Calculated properties

GGA-PBEsol run on RuAl [Pm-3m], (430) surface, unreconstructed, vicinal to (110), second lowest-energy edge termination in PBEsol at midway chemical potentials, whose least coordinated atom is Ru with 8 neighbours, with 0.5 fewer Al atoms per period than the crystal and its terraces would have (remark: not checked against measurements) finished: work function = 4.68 eV
B2GP-PLYP-D3(BJ)//ωB97X-D3(BJ) run on HfF(NH2)⁺ + F + 2e⁻ channel in electron ionization of gaseous HfF2(NH2) (remark: not checked against measurements) finished: thermochemical threshold energy at 0 K = 13.63 eV
PBEsol on r2SCAN geometries run on TaN [P-6m2], Ag migration by the vacancy mechanism, on Ta's site, paired with a vacancy of Ta (remark: not checked against measurements; activation energies built on it missed their lab check) finished: migration barrier (within the (001) plane) = 3.14 eV, upper bound on the migration barrier (in all three dimensions) = 4.44 eV, top of the highest hop in which the guest moves (above the lowest guest-vacancy pair) = 1.71 eV
RPBE//r2SCAN+rVV10 run on reconstruction of the F-bearing fluorinated (10-10) face of hexagonal wurtzite ZnO, after HF adsorption (4.5 molecules nm⁻²), reaction HF(g) → HF(surface, split or whole), 1.34 nm² cell (remark: not checked against measurements; a rebuilt layer, which a real surface needn't reach) finished: mean reaction energy (from zero up to this coverage) = -0.40 eV, mean reaction energy (from 3.0 per nm² up to this coverage) = -0.20 eV
HSE06 on r2SCAN geometries run on amorphous In-Ga-Zn-O (In:Ga:Zn = 1:3:6), O atom (neighbours Zn at 1.88 Å (which has 4 O), Zn at 1.91 Å (4 O), In at 2.13 Å (5 O); 2.81 Å from the defect) at an O vacancy (charge +1; the missing O was bonded to 1 Ga and 3 Zn; nearest metals Zn at 1.8 Å, Zn at 2.1 Å, Zn at 2.3 Å, Ga at 2.7 Å and Zn at 2.9 Å) (remark: a learned potential made the glass; this form is never the stable one in HSE06) finished: net s spin on the atom (in its PAW sphere) = 0.006 electrons, net p spin on the atom (in its PAW sphere) = 0.042 electrons
PBEsol + transition-state theory with r2SCAN vibrations run on Zr2Si [I4/mcm], stoichiometric crystal (remark: the same calculation in r2SCAN missed its lab check on diffusion in compounds; a lower path may exist) finished: Arrhenius activation energy at 300 °C of the net-transport (not tracer) diffusivity of Si (along c) = 4.05 eV, log10 of the net-transport (not tracer) diffusivity of Si in cm²/s at 100 °C (along c) = -54.9, log10 of the net-transport (not tracer) diffusivity of Si in cm²/s at 300 °C (along c) = -35.8, log10 of the net-transport (not tracer) diffusivity of Si in cm²/s at 400 °C (along c) = -30.5
GGA-PBEsol run on Si(100)-(2×1):H,NH2 (one of each per dimer, NH2 at the same end of every dimer in a row), band of the bend of SiH bonded to three Si (mixed with the Si-N stretch of NH2 bonded to Si; 7 modes per cell) at the reacting site after the step N-H* + HfCl4 → N-HfCl3* + HCl, 1.2 nm² cell (remark: not checked against measurements; the product may have lower forms; less sure, as it couples to atoms that were held) finished: infrared intensity (per cell, field normal to the surface) = 2.6 km/mol
rev-vdW-DF2 with HSE06 band edges run on sphalerite zinc telluride, nickel at the zinc position (NiZn), with the pure elements as reservoirs (remark: not checked against measurements) finished: formation energy with Fermi level in mid gap = 1.29 eV, most stable charge with Fermi level in mid gap = -1 e
optB88-vdW//rev-vdW-DF2 run on CHCOH adsorbed on Ru(0001) (remark: the same calculation in rev-vdW-DF2 missed its lab check) finished: adsorption energy (negative if bound) = -3.48 eV, formation energy (against CH4(g), H2O(g) and H2(g)) = 1.95 eV
r²SCAN run on wurtzite gallium nitride [P63mc], vacancy–lithium complex (VN–LiGa), in its lowest form at each charge (remark: not checked against measurements) finished: relaxation volume (charge -1, Fermi level at the valence band top) = -2.6 Å³, relaxation volume (charge -1, Fermi level at the conduction band bottom) = -8.4 Å³, slope of the formation energy with tensile biaxial strain in the (001) plane (charge -1, Fermi level at the valence band top) = 109 meV/%, slope of the formation energy with tensile strain under uniaxial stress along [100] (charge -1, Fermi level at the valence band top) = 37 meV/%
rev-vdW-DF2 run on bare (001) surface of the monoclinic polymorph of HfO2, ordered monolayer of the alcohol C18H38O (R-OH → RO* + H*, R = octadecyl, H* on a surface anion), 3.79 molecules per nm², 1 per cell (remark: this kind of calculation missed its lab check) finished: monolayer thickness (from the uncoated surface's top atom to the molecules', not counting H) = 16.0 Å
HSE06 on r2SCAN+rVV10 geometries run on 180° domain wall on (010) in polar orthorhombic (Pca21) Hf0.625Zr0.375O2, with the tetragonal pattern reversed and the polar layers in register, which is locally Pbca, one random arrangement of 168 sites (remark: not checked against measurements) finished: wall energy = -7 mJ/m², mean barrier for the wall to move one step, held flat (with oxygen staying in its cation tetrahedron) = 543 mJ/m²
r2SCAN-D4//ωB97X-D3(BJ) run on gas-phase dissociative electron attachment e⁻ + AlBr3(py) → AlBr2(py)⁻ (as loosely held pieces) + Br, py: pyridine (remark: not checked against measurements; a ground state's spin is unsure) finished: thermochemical threshold energy at 0 K = 3.23 eV
ωB97M-V//ωB97X-D3(BJ) run on the gas-phase dissociation CBr → C + Br (remark: not checked against measurements) finished: bond dissociation energy at 0 K = 3.32 eV
r2SCAN+rVV10 run on otherwise clean In0.25Ga0.75N(10-10) surface, reaction Mg(C5H5)2(g) + NH2* → NH(MgC5H5)* + C5H6(g) (exchange with a surface group; the two bonds swap partners) at a surface Ga atom, a neighbouring N bears H, 1.39 nm² cell (remark: not checked against measurements; a higher saddle may lie on the way; a lower path may exist; crowded by its periodic images; one random arrangement of the alloy; the saddle covers only a later part of the step) finished: activation barrier (from the start of the path) = 1.78 eV, transition-state energy (relative to the separated reactants) = -0.96 eV, reverse barrier (from the adsorbed products) = 0.47 eV
r2SCAN+rVV10 run on SiH2(NHtBu)2 adsorbed on bare Co(0001), coverage 0.68 per nm², intact (remark: at best metastable, as a reacted form is lower in r2SCAN+rVV10) finished: net Bader charge on the adsorbate = -0.04 e, work function change on adsorption = -1.16 eV, magnitude of the adsorbate's Hirshfeld spin moment = 0.10 μB